Computed values

Within PET-OMat-S (machine-learned potential), Cs2Rb2Au7Sn2 [R3m] is found to have a transverse acoustic velocity v_T in polycrystalline form of 1.138 km s⁻¹ and a Θ_D (elastic) of 119.5 K.
ordered Al0.75Ga0.25N [P-43m, no. 215] was studied in DFT-r2SCAN, where its transverse acoustic velocity v_T in polycrystalline form equals 5.556 km s⁻¹ and its Θ_D (elastic) equals 834.3 K.